Simulation summary

At the PBE level, the (010) surface of ZrTiSi2 (space group P21/m) (3.7 Å film) shows a surface energy of 1.84 J/m2.
At the PBE level, a rhombohedral GaInSe3(11-20) slab (space group #161) (t_film = 10.2 Å) shows a surface energy of 0.15 J/m2.
At the RPBE level, a monoclinic Nb2CN(100) slab (space group #12) (t_film = 13.4 Å) (remark: doubtful: it includes the strain energy of another functional's geometry) shows a surface energy of 1.18 J/m2.
At the PET-OMAD-S (machine-learned potential) level, a tetragonal Rb3BrI2(110) slab (space group #123) (t_film = 6.0 Å) shows a surface energy of 0.13 J/m2.
According to SCAN, the (111) surface of Cu3Pt (space group Pm-3m) (10.6 Å film) (remark: doubtful: it includes the strain energy of another functional's geometry) has a surface energy of 1.66 J/m2.
At the SCAN level, a trigonal AlGa2AsSb2(11-20) slab (space group #156) (t_film = 8.5 Å) (remark: doubtful: it includes the strain energy of another functional's geometry) shows a surface energy of 0.59 J/m2.
According to PBE+D3(BJ), a hexagonal CaFCl(11-20) slab (space group #194) (t_film = 3.9 Å) (remark: doubtful: it includes the strain energy of another functional's geometry) has a surface energy of 0.55 J/m2.
According to PBE, a wurtzite InN(10-10) slab (space group #186) (t_film = 15.5 Å) has a surface energy of 1.19 J/m2.
At the PBE level, a hexagonal ordered Mg1.5Zn0.5In(010) slab (space group #189) (t_film = 5.0 Å) shows a surface energy of 0.56 J/m2.
According to PBE+D4, a rhombohedral AlGaO3(0001) slab (space group #148) (t_film = 17.9 Å) (remark: doubtful: it includes the strain energy of another functional's geometry) has a surface energy of 1.38 J/m2.
At the PET-OMAD-S (machine-learned potential) level, a monoclinic AlCu3(010) slab (space group #11) (t_film = 5.4 Å) shows a surface energy of 1.72 J/m2.
At the PET-OMat-S (machine-learned potential) level, an orthorhombic GaNi2As(010) slab (space group #31) (t_film = 10.9 Å) shows a surface energy of 1.57 J/m2.